First-principles data

a learned potential, quasi-harmonic to first order, on a structure that the potential relaxed and DFT didn't predicts that yttrium borate in R-3c has a thermal expansion coefficient along the c axis at 300 K from a machine-learned potential of 10.8 ppm/°C. phonons alone in r2SCAN, at 300 K predicts that ScC in Pmmn has an electron mean free path λ at 300 K (r2SCAN) of 3.0 nm.